Calculated properties

a (110) superlattice of rock-salt MgO and ZnO, 3 and 1 cation planes in turn, stress-free, space group Pmmm, pseudocubic axes a ≤ b by DFT (PBEsol) (remark: the same calculation in PBEsol on the r2SCAN+rVV10 structure missed its lab check) → optical permittivity along a 3.60, optical permittivity along b 3.60, optical permittivity along c 3.70